Crystal, Space group, Case, Theory, Remark, Result
Al7InN8, Cm, "rhenium at the indium position, ordered alloy", r2SCAN with HSE06 band edges, "spin-orbit coupling matters here, and is left out; less sure for a partly filled d or f shell; an unsure finite-size correction; the host's gap may be too narrow", (2+/3+) charge transition level above the VBM 0.69 eV; (2+/3+) charge transition level below the CBM 3.84 eV
3C-SiC, F-43m, "Cu on Si's site, net spin 2 μB at charge +1 and 3 μB at charge 0", r2SCAN meta-GGA, the spin is unsure; this method missed its lab check, (0/+) charge transition level above the VBM 0.06 eV; (0/+) charge transition level below the CBM 1.66 eV
wurtzite GaN, P63mc, "Os on Ga's site, in its lowest form at each charge", HSE06 hybrid DFT, not checked against measurements, (0/+) charge transition level above the VBM 2.88 eV; pressure coefficient of ε(+1/0) − EV 1 meV/GPa; d[EC − ε(+1/0)]/dP 37 meV/GPa
lead zirconium oxide (PbZrO3), Pbam, nitrogen at an interstitial site, r2SCAN with HSE06 band edges, a lower state may be missing; an unsure finite-size correction; the host's gap is unsure; the carriers probably lie mostly on the host's atoms, (3+/5+) charge transition level above the VBM 0.58 eV; (3+/5+) charge transition level below the CBM 3.27 eV